Calculated properties

## RbBe2VF8 (space group R-3)
r2SCAN+U results
nearest neighbours (Be–F): 1.48 Å
nearest neighbours (V–F): 1.94 Å
nearest neighbours (Rb–F): 2.91 Å

## Ba2Pd6ZnAs (space group C2/m)
r²SCAN results
plasma frequency: 2.32 eV
rms Fermi velocity: 3.38 ×10⁵ m/s
resistivity times mean free path: 34.0 ×10⁻¹⁶ Ω m²
lowest plasma frequency: 1.58 eV
highest plasma frequency: 2.97 eV
resistivity times mean free path along best axis: 23.7 ×10⁻¹⁶ Ω m²

## Ho3NiGe2 (space group Pnma)
r²SCAN results
mean Bader basin volume (Ho): 18.1 Å³
mean Bader basin volume (Ni): 18.1 Å³
mean Bader basin volume (Ge): 28.9 Å³

## MnIn2PuO8 (space group Cmmm)
r²SCAN results
site moments (Mn): 2.48 μB
site moments (Pu): 2.18 μB

## YCuSnTe3 (space group P21/m)
r2SCAN+rVV10 results
nearest neighbours (Cu–Te): 2.63 Å
nearest neighbours (Y–Te): 3.01 Å
nearest neighbours (Sn–Te): 3.22 Å

## InRhF6 (space group R-3)
r²SCAN results
shear modulus: 28.1 GPa
Young's modulus: 68.4 GPa
Poisson ratio: 0.22
density: 5.27 g/cm³
hydrostatic bulk modulus: 36.8 GPa
universal anisotropy index: 3.4

## PuGeF6 (space group R-3m)
r2SCAN+U results
volume: 20.9 Å³/atom

## Ti3NiZn2 (space group P4mm)
r²SCAN results
states at the Fermi level: 0.53 per eV per atom

## CaAl2SiO6 (space group Cc)
r²SCAN results
elastic constant (C11): 259 GPa
elastic constant (C12): 90.9 GPa
elastic constant (C13): 84.2 GPa
elastic constant (C22): 260 GPa
elastic constant (C23): 88.6 GPa
elastic constant (C33): 283 GPa

## La2I5Cl (space group Pm)
r2SCAN+rVV10 results
band centre from the valence band top (filled shells, Cl 3p): -2.99 eV

## Sc6FeCu5 (space group Immm)
r²SCAN results
electrons per atom (filled shells, Sc 3d): 2.0
band centre from the Fermi level (filled shells, Sc 3d): -1.81 eV
electrons per atom (filled shells, Fe 3d): 7.0
band centre from the Fermi level (filled shells, Fe 3d): -1.34 eV
electrons per atom (filled shells, Cu 3d): 9.7
band centre from the Fermi level (filled shells, Cu 3d): -3.36 eV

## Mn4InGeC2 (space group P-6m2)
r²SCAN results
elastic constant (C11): 255 GPa
elastic constant (C12): 72.1 GPa
elastic constant (C13): 86.2 GPa
elastic constant (C33): 244 GPa
elastic constant (C44): 97.4 GPa

## ZrWMo (space group Imma)
r²SCAN results
energy of formation: -0.13 eV/atom

## Sr2Au3GaAl4 (space group P-4m2)
r²SCAN results
energy of formation: -0.64 eV/atom

## CsCuBrCl (space group Cmcm)
r2SCAN+rVV10 shifted to the HSE06 gap results
refractive index at long wavelengths: 1.83
electronic permittivity: 3.33
refractive index at 589 nm: 1.87
birefringence at long wavelengths: 0.052
birefringence at 589 nm: 0.064
Abbe number: 24

## Rb2PtTeSe (space group Imm2)
r2SCAN with spin–orbit coupling results
valence spin splitting: 18 meV
valence spin splitting coefficient α: 0.10 eV Å
conduction spin splitting: 64 meV